Calculated properties

| Crystal | System | Functional | net spin within the atom's Voronoi cell [electrons] |
|---|---|---|---|
| Si | Re substitutional, charge +1, spin 1, about Td symmetry, nucleus: Si with 4 Si at 2.35 to 2.36 Å, 4.54 Å from the atom with the most spin, mean of 12 alike | DD-PBE0 on HSE06 geometries | 0.003 |